DFT results

Crystal	Case	Method	Remark	Result
one Fe atom on free-standing monolayer 1T-TiS2 with two S vacancies, one in each face and as close as they can be	-	HSE06+rVV10 on r²SCAN+rVV10 geometries	not checked against measurements; the empty opening is metastable	trans-sheet penetration energy barrier measured from the deepest adsorption or binding site 1.25 eV
gaseous PF2Br⁺	doublet, cation of: bromodifluorophosphine	ωB97X-D3(BJ)	-	Hirshfeld charge on P 0.67 e; q<sub>Hirshfeld</sub> per F atom 0.00 e; Hirshfeld charge on Br 0.33 e; Hirshfeld spin population on the P atom 0.58; Hirshfeld spin population on each F atom 0.08; Hirshfeld spin population on the Br atom 0.25
a 2-atom Au cluster on a free monolayer of MoS2, with one top S in 16 missing	lowest form found, unreacted with the surface	GGA-PBEsol	the same calculation in r2SCAN+rVV10 missed its lab check	E/atom above the bulk metal 0.89 eV; average energy per atom needed to remove all atoms of the cluster from the surface to vacuum as free atoms 2.85 eV
O vacancy binding two H atoms in amorphous In-Ga-Zn-O (In:Ga:Zn = 2:3:1)	mean over sites	HISS	a learned potential made the glass; not checked against measurements; in r2SCAN it would probably ionise first at some sites	min. hopping barrier (single hop), H moving among metals, charge state 0 1.16 eV